Simulation summary

BaPtBi (space group C2/m) by r2SCAN+rVV10 => electron occupation of the 6p subshell per bismuth atom 4.0, Bi 6p-band center vs. E_F (occupied states) -2.54 eV
YAlGe (space group #63) by r²SCAN => formation energy -0.72 eV/atom
AgBi4Te7 (space group P-3m1) by r2SCAN+rVV10 => real part of the dielectric function at 633 nm 25, imaginary relative permittivity (2nk) at 633 nm 48
CaCoIn4 (space group Cmcm) by r²SCAN => EFG tensor eigenvalue V_zz for Ca 1.64 ×10²¹ V/m², asymmetry parameter η of the Ca EFG tensor 0.04, magnitude of e²qQ/h at the Ca site 1.62 MHz, frequency of the uppermost Ca NQR line 0.346 MHz, EFG tensor eigenvalue V_zz for Co 4.90 ×10²¹ V/m², asymmetry parameter η of the Co EFG tensor 0.92